Computed values

gaseous c-C4H2F6 (name: 1,1,2,2,3,3-hexafluorocyclobutane) was studied in PBE0-D3(BJ)//ωB97X-D3(BJ) (remark: not checked against measurements; the ion is at best metastable), where its adiabatic electron affinity (anion strongly elongated) equals -0.24 eV and its vertical detachment energy of the anion (strongly elongated geometry) equals 2.75 eV.
gaseous SiF(OH) (name: fluoro(hydroxo)silicon) was studied in r2SCAN-D4//ωB97X-D3(BJ) (remark: not checked against measurements; more diffuse functions might bind the anion more; the ion is at best metastable), where its EA_ad equals 0.14 eV and its anion VDE equals 0.36 eV.
gaseous TeH (name: tellurium monohydride) was studied in PBE0-D3(BJ)//ωB97X-D3(BJ) (remark: this method's mean absolute error is over its lab check's limit), where its EA_ad equals 1.99 eV.
Within ωB97M-V//ωB97X-D3(BJ), gaseous Mo(NtBu)Cl2 (name: (tert-butylimido)dichloromolybdenum) (remark: not checked against measurements; a ground state's spin is unsure) is found to have an EA_ad of 1.59 eV and an anion VDE of 1.62 eV.
gaseous Si(NEt2) (name: (diethylamido)silicon) was studied in CCSD(T)//ωB97X-D3(BJ) (remark: not checked against measurements; a ground state's spin is unsure; more diffuse functions might bind the anion more), where its EA_ad equals 0.15 eV and its anion VDE equals 0.21 eV.
Within B2GP-PLYP-D3(BJ)//ωB97X-D3(BJ), gaseous SnH3(vinyl) (name: trihydrido(vinyl)tin) (remark: not checked against measurements; the ion is at best metastable) is found to have an EA_ad of -0.55 eV and an anion VDE of 0.82 eV.
gaseous SiMe(tBu) (name: (tert-butyl)(methyl)silicon) was studied in ωB97M-V//ωB97X-D3(BJ) (remark: not checked against measurements), where its EA_ad equals 0.52 eV.
gaseous Ru(allyl)2(cod) (name: bis(allyl)(1,5-cyclooctadiene)ruthenium) was studied in ωB97M-V//ωB97X-D3(BJ) (remark: not checked against measurements; the ion is at best metastable), where its adiabatic electron affinity (rearranged anion) equals -0.05 eV and its VDE (rearranged anion) equals 1.70 eV.
gaseous NbF (name: niobium monofluoride) was studied in r2SCAN-D4//ωB97X-D3(BJ) (remark: not checked against measurements; a ground state's spin is unsure), where its EA_ad equals 0.69 eV and its anion VDE equals 0.72 eV.
gaseous Mo(NtBu)Me2 (name: (tert-butylimido)dimethylmolybdenum) was studied in r2SCAN-D4//ωB97X-D3(BJ) (remark: not checked against measurements; a ground state's spin is unsure), where its EA_ad equals 0.64 eV and its anion VDE equals 0.62 eV.
Within r2SCAN-D4//ωB97X-D3(BJ), gaseous ZrCp2Me (name: bis(cyclopentadienyl)(methyl)zirconium) (remark: not checked against measurements; a ground state's spin is unsure) is found to have an EA_ad of 0.19 eV and an anion VDE of 0.21 eV.
Within ωB97M-V//ωB97X-D3(BJ), gaseous HfF4(thf) (name: tetrafluoro(tetrahydrofuran)hafnium) (remark: not checked against measurements; the ion is at best metastable; a dipole-bound anion wouldn't show in this basis) is found to have an EA_ad of -0.42 eV.